Calculated properties

At the r2SCAN level, O6TeTiZn (#163) shows a C11 of 293 GPa, a C12 of 154 GPa, a C13 of 75.4 GPa, a C33 of 180 GPa, a C44 of 39.0 GPa and a C15 of -13.3 GPa.